| formula | space group | case | functional | remark | result |
|---|---|---|---|---|---|
| BiSbSe2Te | - | sheet, two layers, parallel, Se over Te | PBE0@PBE | - | ionization potential (IP) 5.75 eV |
| MoSe2 | - | sheet, two layers, parallel, Se over Se | r2SCAN+rVV10 | - | ionization potential (IP) 5.51 eV |
| NbMoS4 | P-6m2 | - | PBE+D2 | doubtful | density of states N(E) averaged over approximately EF ± 0.4 eV 0.359 states/eV per atom |
| Ba2TeSe | P4/mmm | 1 + 1 superlattice | DFT-LDA | doubtful | electron effective mass m* 0.36 m_e |
| Co2NiMnY2 | Pmna | 2/2 superlattice | DFT (PBEsol) | - | total magnetic moment per atom 0.35 Bohr magnetons per atom |
| MoTe2 | - | sheet, two layers, turned 180°, Te over a hollow | DFT-LDA | - | ionization potential (IP) 5.16 eV |
| TiZrSe2S2 | P-3m1 | 2/2 superlattice | r2SCAN+rVV10 | doubtful: it includes the strain energy of another functional's geometry | heat of formation -1.57 eV atom⁻¹ |
| TaTiSiGe | Pmm2 | - | AM05 | - | heat of formation -0.41 eV atom⁻¹ |